formula	symmetry	method	shear modulus [GPa]	Young's modulus [GPa]	Poisson ratio	density [g/cm³]	hydrostatic bulk modulus [GPa]	universal anisotropy index
SiSr2Zn2	C2/m	DFT (r2SCAN)	25.5	63.0	0.23	4.17	38.9	0.56
NbPt2Ru	P4/mmm	DFT (r2SCAN)	149	380	0.28	16	286	0.29
Ca2Li2O7Si2	P6_122	DFT (r2SCAN)	51.8	130	0.26	2.83	89.4	0.23
HfTa2Te6	C2/m	r2SCAN+rVV10	21.4	52.1	0.22	8.53	28.5	1.7
AuGa2LaZn	I-4m2	DFT (r2SCAN)	42.4	110	0.30	8.91	90.5	0.23
Cu2GaS3	Cc	DFT (r2SCAN)	31.8	85.0	0.34	4.46	86.1	1.0
AgFSSr	P4/nmm	DFT (r2SCAN)	31.7	81.8	0.29	5.43	64.1	0.26
Y2PdS	Cmcm	DFT (r2SCAN)	43.8	113	0.30	5.97	92.0	0.81
Co(SO4)F	P-1	r2SCAN+U	24.9	65.7	0.32	3.44	60.4	5.5
Cr4SnS8	F-43m	DFT (r2SCAN)	33.0	83.7	0.27	3.79	60.4	0.43
HfNi4Au	F-43m	DFT (r2SCAN)	98.2	255	0.30	13.2	211	0.05
PtRh4Sc5	P4/mmm	DFT (r2SCAN)	49.2	133	0.35	8.23	151	0.20
IrPdTa2	P4/mmm	DFT (r2SCAN)	102	269	0.32	17.2	251	1.5
La3Co2ScO9	P-3m1	r2SCAN+U	119	297	0.25	6.92	194	0.24
CaGaGeRh2	I4mm	DFT (r2SCAN)	50.4	131	0.30	7.17	106	0.28
Li2CdSiO4	Pnma	DFT (r2SCAN)	42.6	110	0.29	4.11	82.5	0.45